In2AlSb3 (P3m1) / PET-OMAD-S (machine-learned potential) / bulk modulus B: 46 GPa
aluminum arsenide, -3% uniaxial strain parallel to [110] / GGA-PBEsol / bulk modulus B: 77 GPa [experiment: unstrained AlAs (zincblende, F-43m): bulk modulus = 77 GPa]